We ran hybrid DFT (HSE06) on a (101) slab of Ca<sub>5</sub>Mg<sub>4</sub>Y (No. 123) (11.4 Å thick film) and found that its density of states within about 0.2 eV of the Fermi level is 0.864 states/eV per atom. We ran DFT (LDA) on a sheet of HfV2SnS8 (Pm) (2 layers) and found that its work function is 6.12 eV. We ran DFT (PBEsol) on Al<sub>8</sub>Co<sub>4</sub>Sc (No. 139) (remark: doubtful: it relaxed to a cell whose proportions differ from the given one's by over 8%) and found that its density of states within about 0.4 eV of the Fermi level is 0.700 states/eV per atom. When CaGa<sub>6</sub>Pd<sub>4</sub> (No. 187) is calculated with DFT (r2SCAN), the bulk modulus is 110 GPa. We ran HISS on In3Al2As4Sb (Imm2) and found that its computed band gap is 1.22 eV. When AlCu<sub>2</sub>Sc<sub>4</sub>Zn (No. 166) is calculated with rev-vdW-DF2, the computed band gap is 0.00 eV. We ran DFT (r2SCAN) on a (11-20) slab of Cu<sub>2</sub>NiRu (No. 160) (5.1 Å thick film) (remark: doubtful: the cells may be in different spin or electronic states, so their differences needn't come from the stated change) and found that its density of states within about 0.2 eV of the Fermi level is 1.151 states/eV per atom. When a cadmium-for-gold substitution (Cd<sub>Au</sub>) in AuCu<sub>2</sub>S<sub>4</sub>Sb (No. 121) (1 out of 4) is calculated with DFT (PBEsol), the density of states within about 0.4 eV of the Fermi level is 0.340 states/eV per atom. When the (100) surface of TiRuAgAl (I-4m2) (7.5 Å film) is calculated with AM05, the work function is 3.85 eV. We ran DFT (r2SCAN) on Sc5Co (C2/m) and found that its density of states within about 0.2 eV of the Fermi level is 1.199 states/eV per atom. We ran SG4 on a neutral sulfur vacancy (V<sub>S</sub>) (next to 1 Al, 1 Ga and 1 In) in AlGa<sub>2</sub>InS<sub>6</sub> (No. 15) (relative to the pure elements, supercell of 40 atoms) (remark: doubtful: it includes the strain energy of another functional's geometry) and found that its formation energy is 2.07 eV. We ran hybrid DFT (HSE06) on the (10-10) surface of Mg3ZnAl3Ge2 (P-62m) (17.5 Å film) and found that its density of states within about 0.2 eV of the Fermi level is 0.239 states/eV per atom. When AsMo<sub>3</sub>P<sub>6</sub>SbW (No. 8) is calculated with DFT (r2SCAN), the formation energy is -0.37 eV per atom. When a gold-for-zinc substitution (Au<sub>Zn</sub>) in BaIrNiZn (No. 160) (1 out of 8) is calculated with DFT (PBEsol), the substitution energy is 0.25 eV. We ran rVV10 on MnS<sub>6</sub>Ta<sub>2</sub> (No. 12) and found that its volume is 19.6 Å³ per atom. We ran DFT (r2SCAN) on a neutral tin vacancy (V<sub>Sn</sub>) in AuInSn (No. 186) (relative to the pure elements, supercell of 24 atoms) and found that its formation energy is 0.71 eV.